formula	case	theory	remark	shortest bond length N-C [Å]	longest bond length N-C [Å]	bond length N-Zr [Å]	height above the adsorbate-free surface's top heavy atom [Å]
β-Si3N4(0001) with 6.0 NH2 and 6.0 NH per nm²	N atom (in C6H18N3Zr; bonded to 2 C and Zr; one of 2 alike) of the adsorbed product of the step N-Zr(NEtMe)3* + NH3 → N-Zr(NH2)(NEtMe)2* + HNEtMe (earlier: Zr(NEtMe)4 binds at N-H and loses NEtMe as HNEtMe), coverage 0.67 per nm²	r2SCAN+rVV10	the product may have lower forms	1.44	1.45	2.07	3.0